Computed values

According to HSE06 hybrid DFT, sulfur on the nitrogen site paired with titanium on the aluminum site in wurtzite AlN (charge +1, spin 1/2, about Cs symmetry, nucleus: Al with 4 N at 1.85 to 1.94 Å, 2.72 Å from the atom with the most spin) (remark: the isotropic part lacks core polarization) has an isotropic hyperfine parameter a for ²⁷Al of -2.06 MHz and a ²⁷Al dipolar hyperfine coupling b (A_∥ = a_iso + 2b) of 0.86 MHz.